{"compound": "initially bare Mo(110), after adsorbing 7.2 F per nm²", "system": "0.84 nm² cell", "method": "r2SCAN+rVV10", "remark": "from a provisional projection", "average F–Mo ICOHP of added F bonded to 3 Mo [eV]": -1.82, "mean ICOBI per F–Mo bond, added F with 3 Mo neighbors": 0.19}